Computed values

CH/Mo3Si(110) (Si-terminated)
functional: rev-vdW-DF2
smallest bond length between C of the adsorbate and Si of the surface: 1.91 Å
smallest bond length between C of the adsorbate and Mo of the surface: 2.11 Å
internal C-H bond length of the adsorbate: 1.10 Å

CH2C(CH2)NH2/CoSi2(111) (Si-terminated)
functional: rev-vdW-DF2
smallest bond length between C of the adsorbate and Si of the surface: 2.03 Å
internal C-C bond length of the adsorbate: 1.46 Å
internal C-N bond length of the adsorbate: 1.33 Å

C2H4 adspecies on the Si-terminated (011) surface of IrSi (cell axes b < a < c)
functional: rev-vdW-DF2
smallest bond length between C of the adsorbate and Si of the surface: 1.89 Å
smallest bond length between C of the adsorbate and Ir of the surface: 2.20 Å
internal C-H bond length of the adsorbate: 1.10 Å
internal C-C bond length of the adsorbate: 1.53 Å

CHNH/Mo5Si3(110) (Si-terminated)
functional: rev-vdW-DF2
smallest bond length between C of the adsorbate and Si of the surface: 1.90 Å
smallest bond length between C of the adsorbate and Mo of the surface: 2.29 Å
smallest bond length between N of the adsorbate and Mo of the surface: 2.10 Å
internal C-H bond length of the adsorbate: 1.10 Å
internal C-N bond length of the adsorbate: 1.37 Å
internal N-H bond length of the adsorbate: 1.03 Å

CH3C(O)CHC(CH2)O adsorption on Si-terminated MnP-type RhSi(011), axes ordered b < a < c
functional: rev-vdW-DF2
smallest bond length between C of the adsorbate and Si of the surface: 1.99 Å
smallest bond length between O of the adsorbate and Si of the surface: 1.76 Å
longest intra-adsorbate C-C bond length: 1.49 Å
length of the longest C-O bond within the adsorbed species: 1.34 Å

CHCHCH/C54-TiSi2(111) (Si-terminated)
functional: rev-vdW-DF2
smallest bond length between C of the adsorbate and Si of the surface: 1.83 Å
smallest bond length between C of the adsorbate and Ti of the surface: 2.39 Å
length of the longest C-H bond within the adsorbed species: 1.10 Å
internal C-C bond length of the adsorbate: 1.41 Å

CH2CNH/NiSi2(111) (Si-terminated)
functional: rev-vdW-DF2
smallest bond length between C of the adsorbate and Si of the surface: 1.96 Å
smallest bond length between C of the adsorbate and Ni of the surface: 2.04 Å
smallest bond length between N of the adsorbate and Si of the surface: 1.78 Å
internal C-H bond length of the adsorbate: 1.10 Å
internal C-C bond length of the adsorbate: 1.51 Å
internal C-N bond length of the adsorbate: 1.42 Å

Ir(acac)3 adsorbed on Si-precovered Ir(111) (7.4 Si/nm²), 1.61 nm² cell, acac: acetylacetonate
functional: rev-vdW-DF2
smallest bond length between C of the adsorbate and Si of the surface: 1.94 Å
smallest bond length between O of the adsorbate and Si of the surface: 1.62 Å
longest intra-adsorbate C-C bond length: 1.57 Å
length of the longest Ir-O bond within the adsorbed species: 2.13 Å
length of the longest C-O bond within the adsorbed species: 1.48 Å
internal Ir-C bond length of the adsorbate: 2.04 Å

Si-terminated MoSi2(10-11) slab (hexagonal bulk structure) with CHNH2 adsorbed
functional: rev-vdW-DF2
smallest bond length between C of the adsorbate and Si of the surface: 1.89 Å
smallest bond length between C of the adsorbate and Mo of the surface: 2.27 Å
smallest bond length between N of the adsorbate and Si of the surface: 1.92 Å
internal C-H bond length of the adsorbate: 1.10 Å
internal C-N bond length of the adsorbate: 1.51 Å
internal N-H bond length of the adsorbate: 1.03 Å

cyclo[CH(SiI3)CHCHCHCH] on the Si termination of PtSi(011) (axis setting b < a < c)
functional: rev-vdW-DF2
smallest bond length between C of the adsorbate and Si of the surface: 1.95 Å
length of the longest I-Si bond within the adsorbed species: 2.47 Å
internal Si-C bond length of the adsorbate: 1.89 Å
longest intra-adsorbate C-C bond length: 1.56 Å

Si-terminated HfSi(210) slab with CH3C adsorbed (bulk axes b < c < a)
functional: rev-vdW-DF2
smallest bond length between C of the adsorbate and Si of the surface: 1.88 Å
smallest bond length between C of the adsorbate and Hf of the surface: 2.13 Å
internal C-C bond length of the adsorbate: 1.50 Å
length of the longest C-H bond within the adsorbed species: 1.14 Å

Ni(CH2CHCH2)Cp adsorbed on Ni/Si-terminated NiSi(111) precovered with 13.0 Si per nm², 1.16 nm² cell
functional: rev-vdW-DF2
smallest bond length between C of the adsorbate and Si of the surface: 1.96 Å
length of the longest Ni-C bond within the adsorbed species: 2.03 Å
longest intra-adsorbate C-C bond length: 1.59 Å

CH2CC/NbSi2(10-12) (Si-terminated)
functional: rev-vdW-DF2
smallest bond length between C of the adsorbate and Si of the surface: 1.89 Å
smallest bond length between C of the adsorbate and Nb of the surface: 2.30 Å
smallest bond length between H of the adsorbate and Nb of the surface: 2.21 Å
longest intra-adsorbate C-C bond length: 1.44 Å
length of the longest C-H bond within the adsorbed species: 1.13 Å

C2H5 adsorbed on Si-terminated tetragonal WSi2(112)
functional: rev-vdW-DF2
smallest bond length between C of the adsorbate and Si of the surface: 1.91 Å
internal C-H bond length of the adsorbate: 1.10 Å
internal C-C bond length of the adsorbate: 1.53 Å

CH2CH/TaSi2(10-12) (Si-terminated)
functional: rev-vdW-DF2
smallest bond length between C of the adsorbate and Si of the surface: 1.83 Å
smallest bond length between C of the adsorbate and Ta of the surface: 2.28 Å
length of the longest C-H bond within the adsorbed species: 1.11 Å
internal C-C bond length of the adsorbate: 1.48 Å

HCO adsorbate on the Co/Si-terminated CoSi(100) slab with a pre-existing Si adlayer of 13.7 atoms nm⁻², 1.17 nm² cell
functional: rev-vdW-DF2
remark: the surface itself rearranges
smallest bond length between C of the adsorbate and Si of the surface: 1.97 Å
smallest bond length between O of the adsorbate and Si of the surface: 1.70 Å
internal C-H bond length of the adsorbate: 1.10 Å
internal C-O bond length of the adsorbate: 1.42 Å

Si-terminated TiSi(210) slab with CH2CHC adsorbed (bulk axes b < c < a)
functional: rev-vdW-DF2
smallest bond length between C of the adsorbate and Si of the surface: 1.90 Å
smallest bond length between C of the adsorbate and Ti of the surface: 2.08 Å
longest intra-adsorbate C-C bond length: 1.42 Å
length of the longest C-H bond within the adsorbed species: 1.10 Å

cyclo[CCCHCHCH] adsorbed on Si-terminated ZrSi2(021) (axes c < a < b)
functional: rev-vdW-DF2
smallest bond length between C of the adsorbate and Si of the surface: 1.91 Å
smallest bond length between C of the adsorbate and Zr of the surface: 2.56 Å
longest intra-adsorbate C-C bond length: 1.50 Å
internal C-H bond length of the adsorbate: 1.09 Å

CHNH2 adsorbed on the (010) surface of ScSi with mixed Sc/Si termination (lattice parameters c < a < b)
functional: rev-vdW-DF2
smallest bond length between C of the adsorbate and Si of the surface: 2.26 Å
smallest bond length between C of the adsorbate and Sc of the surface: 2.28 Å
smallest bond length between N of the adsorbate and Sc of the surface: 2.25 Å
internal C-H bond length of the adsorbate: 1.10 Å
internal C-N bond length of the adsorbate: 1.48 Å
internal N-H bond length of the adsorbate: 1.02 Å